Computed values

Cl on O's site next to a vacancy of O in Cu2O [Pn-3m] (in its lowest form at each charge) was studied in HSEsol (remark: not checked against measurements), where its transition level above valence band (+1/0) equals 1.40 eV, its pressure coefficient of the transition level's height above the valence band (+1/0) equals -65 meV/GPa and its pressure coefficient of the transition level's depth below the conduction band (+1/0) equals 88 meV/GPa.
an extra Ti atom in organosilicate glass (SiCOH) with CH2 as a quarter of its bridges (mean over cells' lowest sites) was studied in r2SCAN+rVV10 on r2SCAN geometries (remark: not checked against measurements; the glass is a bond-switching model), where its transition level above valence band (+2/+1) equals 1.65 eV and its transition level above valence band (+1/0) equals 3.29 eV.